DFT results

| formula | space group | case | functional | result |
|---|---|---|---|---|
| cadmium orthostannate (Cd₂SnO₄) | Pbam | (010) facet, film 9.9 angstroms in thickness | DFT-r2SCAN | ionization potential (IP) 6.05 eV |
| La₂TiZnBiAsO₂ | I2₁2₁2₁ | - | DFT-HSE06 | theoretical energy band gap 0.00 eV |